Task: estimate the HSE06 on r2SCAN geometries result for a Ga atom (bonded to 4 O; 3.74 Å from the defect) at interstitial H (charge -1; as a hydroxyl; nearest metals Zn at 2.4 Å, In at 2.7 Å, In at 2.8 Å, Zn at 2.9 Å and In at 2.9 Å) in low-density a-InGaZnO<sub>4</sub> model with ρ = 4.75 g·cm⁻³ (remark: such values missed their lab check; a learned potential made the glass; metals trap two of the electrons, and in HSE06 such forms are almost never as stable as charge +1; includes a lasting rearrangement of the glass).
Answer: C_Q(⁷¹Ga) 9.3 MHz

Q: What does r2SCAN on HSE06 geometries give for the hydrogen–vacancy complex (H<sub>i</sub>–v<sub>Si</sub>) in quartz (SiO<sub>2</sub>) (P3<sub>2</sub>21, No. 154) (charge -2, spin 1/2, about C1 symmetry, nucleus: Si with 4 O at 1.60 to 1.68 Å, 3.86 Å from the atom with the most spin) (remark: the isotropic part lacks core polarization)?
A: The ²⁹Si Fermi contact term is -2.02 MHz and the ²⁹Si anisotropic HFCC A<sub>aniso</sub> (A∥ = A<sub>iso</sub> + 2A_aniso) is -0.63 MHz.

Q: What does HSE06 give for the oxygen–oxygen complex (O<sub>i</sub>–O<sub>i</sub>) in beta-Si<sub>3</sub>N<sub>4</sub> (P6<sub>3</sub>/m, No. 176) (in its lowest form at each charge) (remark: the supercell may bias an open shell's anisotropy; not checked against measurements)?
A: The thermodynamic transition level ε(0/-1) relative to the valence band maximum at a hydrostatic volumetric strain of -1.5% is 1.924 eV, the thermodynamic transition level ε(0/-1) relative to the valence band maximum at a hydrostatic volumetric strain of +1.5% is 1.977 eV, the CTL (0/-1) referenced to the valence band edge, -2% in-plane biaxial strain on (001) is 2.052 eV, the CTL (0/-1) referenced to the valence band edge, +2% in-plane biaxial strain on (001) is 1.900 eV, the thermodynamic transition level (0/-1) relative to the valence band maximum, uniaxial stress along [100] giving -1% strain, energetically preferred orientation is 1.972 eV and the thermodynamic transition level (0/-1) relative to the valence band maximum, uniaxial stress along [100] giving +1% strain, energetically preferred orientation is 1.911 eV.

Q: What does ωB97X-D3(BJ) give for the pre-reaction complex of the gas-phase insertion WOCl<sub>4</sub> + SiCl<sub>2</sub> → WO(SiCl<sub>3</sub>)Cl<sub>3</sub> (singlet)?
A: The entropy relative to the separated reactants at 298 K and 1 bar is -162.5 J/(mol K), the W–Cl bond length (additional bond between the reactants) is 2.72 Å, the W-Cl Mayer bond order (extra bond between the reactants) is 0.39 and the q<sub>Hirshfeld</sub> (first reactant fragment) is 0.08 e.